First-principles data

the surface reaction SiHCl₃* → SiHCl₂* + Cl* on silicon-terminated NbSi₂(10-12) precovered with 3.9 N(CH₃)₂/nm² (lateral cell area: 1.53 nm²) was studied in harmonic transition-state theory on rev-vdW-DF2 (remark: this method missed its lab check on clean surfaces' barriers; the surface itself rearranges; the layer rearranges into a higher form than its reference, and a lower one may exist; the barrier may be too low, as DFT didn't follow the whole path), where its log10 of the reverse rate constant in s⁻¹ at 300 °C, per site at unit coverages equals 1.0.